an O vacancy with added 2 F near the interface of amorphous HfO2 on amorphous In2O3, 2.0 Å into the amorphous HfO2 from interface 1 by TASK (remark: one site in one model; the glass itself may hold the carrier; the same calculation in HSE06 missed its lab check) -> (+1/0) charge transition level above the a-In2O3 VBM 0.11 eV